First-principles data

crystal	symmetry	theory	ΔH_mix relative to Ge2S3Se (Cm) and Ge2Te3Se (Cm) [meV/atom]
Ge2Te2SSe	Cm	HSE06+D3(BJ)	16.93